Calculated properties

amorphous In-Zn oxide (In:Zn = 1:3), O atom (bonded to 2 In and 2 Zn; to 2 In and 1 Zn without the defect; 3.83 Å from the defect) at interstitial H (charge +1; as a hydroxyl; nearest metals Zn at 2.3 Å, Zn at 2.4 Å, Zn at 2.5 Å, Zn at 2.8 Å and In at 3.3 Å) / LAK on r2SCAN geometries (remark: such values missed their lab check; a learned potential made the glass; includes a lasting rearrangement of the glass; the sign means little, as η is near 1) / ¹⁷O quadrupolar coupling constant C_Q: -2.61 MHz
amorphous In-Ga-Zn oxide (In:Ga:Zn = 1:4:1), O atom (bonded to 3 Ga; 2.89 Å from the defect) at an O vacancy with one H 2.6 Å away (charge -1; as H on metal; the missing O was bonded to 1 In and 2 Ga; the metals nearest to the vacant site are Ga at 1.4 Å, In at 1.9 Å, Ga at 2.1 Å, Zn at 3.1 Å and Ga at 3.4 Å) / HSE06 on r2SCAN geometries (remark: such values missed their lab check; a learned potential made the glass; metals trap two of the electrons, and in HSE06 such forms are almost never as stable as charge +1) / ¹⁷O quadrupolar coupling constant C_Q: 5.81 MHz
amorphous GaZnO_x (Ga/Zn = 1/5), O atom (bonded to 1 Ga and 3 Zn at 1.89 to 2.46 Å), defect-free, quenched sample 4 / r2SCAN (remark: such values missed their lab check; a learned potential made the glass) / ¹⁷O quadrupolar coupling constant C_Q: 4.00 MHz / asymmetry parameter η of the electric field gradient tensor: 0.43
amorphous GaZnO_x (Ga/Zn = 5/1), O atom (bonded to 2 Ga and 1 Zn; 2.92 Å from the defect) at interstitial H (charge -1; as H on metal; nearest metals Ga at 1.5 Å, Zn at 2.0 Å, Ga at 3.0 Å, Ga at 3.3 Å and Ga at 3.3 Å) / HSE06 on r2SCAN geometries (remark: such values missed their lab check; a learned potential made the glass; usually not the lowest form at this charge; includes a lasting rearrangement of the glass) / ¹⁷O quadrupolar coupling constant C_Q: -5.79 MHz